Simulation summary

[HSE06] cubic diamond (carbon), substitutional Cd atom (CdC): distance from the Cd atom to its nearest neighbour, C (charge +1) = 1.91 Å, displacement of the Cd atom from the lattice site (charge +1) = 0.00 Å, distance from the Cd atom to its nearest neighbour, C (charge 0) = 1.89 Å, displacement of the Cd atom from the lattice site (charge 0) = 0.04 Å, distance from the Cd atom to its nearest neighbour, C (charge -1) = 1.89 Å, displacement of the Cd atom from the lattice site (charge -1) = 0.03 Å
[r²SCAN] 3C-silicon carbide in F-43m, Cd atom occupying a Si lattice site (CdSi) (remark: this charge state isn't settled): distance from the Cd atom to its nearest neighbour, C (charge +1) = 2.18 Å, displacement of the Cd atom from the lattice site (charge +1) = 0.01 Å